[HSE06] baddeleyite-type HfO2, vacancy on the O sublattice adjacent to a substitutional Sc impurity at the Hf site (V_O–Sc_Hf), charge 0, spin 1/2, on the O site with 3 Hf at a mean 2.08 Å, about C1 symmetry, nucleus: Sc with 6 O at 2.05 to 2.23 Å, part of the defect, 4.1 Å from the atom with the most spin (remark: transition-metal guests' couplings missed their lab check): principal ⁴⁵Sc hyperfine value (smallest in size) = 39.7 MHz, principal ⁴⁵Sc hyperfine value (middle in size) = 45.1 MHz, principal ⁴⁵Sc hyperfine value (largest in size) = 68.8 MHz, core-polarization part of the isotropic ⁴⁵Sc hyperfine coupling = -9.63 MHz